{"compound": "AuGaS2", "space_group": "I-42d", "method": "r²SCAN", "ΔE_f [eV per atom]": -0.5}
{"compound": "Hf2NbSe2Te4", "space_group": "P3m1", "method": "HSE06", "remark": "doubtful: it includes the strain energy of another functional's geometry", "ΔE_f [eV per atom]": -1.0}
{"compound": "ordered Mg0.25Zn0.75Te", "space_group": "Pm", "method": "HSE06", "ΔE_f [eV per atom]": -0.7}
{"compound": "Ir3TaTi4", "space_group": "I4/mmm", "method": "BLYP", "remark": "doubtful: it includes the strain energy of another functional's geometry", "ΔE_f [eV per atom]": -0.7}
{"compound": "CMgTi2", "space_group": "R3m", "method": "HSE06", "remark": "doubtful: it includes the strain energy of another functional's geometry", "ΔE_f [eV per atom]": -0.6}
{"compound": "ordered AlP0.5As0.25Sb0.25", "space_group": "Amm2", "method": "LDA", "ΔE_f [eV per atom]": -0.4}
{"compound": "Zr2N2Se", "space_group": "P-3m1", "method": "RPA@r2SCAN", "ΔE_f [eV per atom]": -1.7}
{"compound": "AgAsCl6Fr2", "space_group": "Fm-3m", "method": "PET-MAD-S 1.6+D3(BJ) (machine-learned potential)", "ΔE_f [eV per atom]": -1.5}
{"compound": "BaFe2NSi2", "space_group": "I4/mmm", "method": "r²SCAN", "ΔE_f [eV per atom]": -0.5}
{"compound": "Na2InSbBr6", "space_group": "R3", "method": "MACE-MPA-0 (machine-learned potential)", "ΔE_f [eV per atom]": -1.2}
{"compound": "SnGe4SSe4", "space_group": "R3m", "method": "SevenNet-l3i5 (machine-learned potential)", "ΔE_f [eV per atom]": -0.3}
{"compound": "CdIn2O6Pb", "space_group": "R3", "method": "r²SCAN", "ΔE_f [eV per atom]": -1.5}
{"compound": "Lu2Se3", "space_group": "R-3c", "method": "r²SCAN", "ΔE_f [eV per atom]": -2.1}
{"compound": "AgCdCuGeS2Te2", "space_group": "P1", "method": "r²SCAN", "ΔE_f [eV per atom]": -0.3}
{"compound": "ordered Al0.25In0.75P", "space_group": "Cm", "method": "PBEsol", "ΔE_f [eV per atom]": -0.3}
{"compound": "BMgPtRh2", "space_group": "P4/mmm", "method": "HSE06", "ΔE_f [eV per atom]": -0.6}